Computed values

compound; space group; system; theory; remark; result
AlBP2; P-4m2; under uniaxial strain of -1% in the [100] direction; PBE+D3; -; "E_strain 1.030 meV per atom; σ (uniaxial, tension positive) -2.067 GPa"
rock-salt ScS; Fm-3m; +2% biaxial strain parallel to (111); PET-MAD-S 1.6 (machine-learned potential); -; "E_strain 7.066 meV per atom; average in-plane stress (σxx + σyy)/2 (tensile > 0) 3.103 GPa"
indium aluminum nitride (InAl2N3); P3m1; +1.5% biaxial strain parallel to (0001); PET-MAD-S 1.6 (machine-learned potential); -; "E_strain 6.532 meV per atom; average in-plane stress (σxx + σyy)/2 (tensile > 0) 5.659 GPa"
cadmium telluride (CdTe); -; +2% biaxial strain parallel to (001); LAK; -; "E_strain 3.513 meV per atom; average in-plane stress (σxx + σyy)/2 (tensile > 0) 0.755 GPa"
B2 MgAg; -; +0.8% biaxial strain parallel to (110); PET-OMAD-S (machine-learned potential); -; "E_strain 0.935 meV per atom; average in-plane stress (σxx + σyy)/2 (tensile > 0) 1.034 GPa"
alpha-Pt2Si; -; uniaxially strained by +2.25% along [100], zero transverse strain; CHGNet 0.3.0 (machine-learned potential); doubtful; "E_strain 5.208 meV per atom; σ (uniaxial, tension positive) 4.543 GPa"
ZnGeN2; R-3m; -3.6% biaxial strain parallel to (0001); PBEsol+D3; -; "E_strain 47.59 meV per atom; average in-plane stress (σxx + σyy)/2 (tensile > 0) -23.64 GPa"
rhombohedral KNbO3; -; -0.75% biaxial strain parallel to (0001); GGA-PBEsol; -; "E_strain 1.515 meV per atom; average in-plane stress (σxx + σyy)/2 (tensile > 0) -2.257 GPa"
half-Heusler YNiSb; -; +2.4% biaxial strain parallel to (001); PET-OMAD-S (machine-learned potential); -; "E_strain 15.29 meV per atom; average in-plane stress (σxx + σyy)/2 (tensile > 0) 4.725 GPa"
hexagonal La2O3; P-3m1; -1.2% biaxial strain in the (0001) plane; GGA-PBEsol; -; "E_strain 3.632 meV per atom; average in-plane stress (σxx + σyy)/2 (tensile > 0) -2.972 GPa"
hexagonal MgB2; -; uniaxially strained by -1.5% along [11-20], zero transverse strain; PET-OMat-S (machine-learned potential); -; "E_strain 3.033 meV per atom; σ (uniaxial, tension positive) -6.661 GPa"
gamma-TiAl; -; +1.5% biaxial strain parallel to (001); PET-MAD-S 1.6 (machine-learned potential); -; "E_strain 3.421 meV per atom; average in-plane stress (σxx + σyy)/2 (tensile > 0) 2.248 GPa"
marcasite FeS2; -; under uniaxial strain of -1.5% in the [001] direction; LDA; -; "E_strain 2.754 meV per atom; σ (uniaxial, tension positive) -4.581 GPa"
CsCl-type ZrRu; -; +3% biaxial strain parallel to (001); PET-MAD-S 1.6 (machine-learned potential); -; "E_strain 33.15 meV per atom; average in-plane stress (σxx + σyy)/2 (tensile > 0) 9.559 GPa"
GeSi3; P-4m2; +3.6% biaxial strain in the (110) plane; Tersoff (force field); -; "E_strain 23.02 meV per atom; average in-plane stress (σxx + σyy)/2 (tensile > 0) 4.793 GPa"
ordered Sc0.5In0.5N; P3m1; -2% biaxial strain parallel to (0001); GGA-PBE; -; "E_strain 8.831 meV per atom; average in-plane stress (σxx + σyy)/2 (tensile > 0) -4.646 GPa"